Calculations on melt-quenched amorphous Se-Ge-Te-Ga (31 at.% Ge, 13.7 at.% Te and 12 at.% Ga, balance Se) with a learned potential yield a mass density of 4.787 g/cm^3, a total atomic number density of 34.921 atoms/nm³ and an average coordination of 2.997.